First-principles data

Crystal	System	Theory	Stretched Ru-C bond length in the TS geometry (bond breaking) [Å]	ν‡ (magnitude of the imaginary frequency, fixed slab) [1/cm]	q_ads(TS), net Bader charge [e]	Zero-point energy contribution to the forward activation barrier [eV]
reaction Ru(acac)(CO)* → Ru(acac)* + CO* on Ru(0001)	acac: acetylacetonate	rev-vdW-DF2	2.34	90	-0.55	-0.07